When K1 O2 (I4/mmm) is measured, the density is 2.14 g/cm³. Calculations on K1 O2 (C2/c) with HSE06+D3 yield a calculated direct gap E_g^dir of 2.55 eV, a density of 2.25 g/cm3 and a decomposition energy (negative if stable) of -117 meV/atom.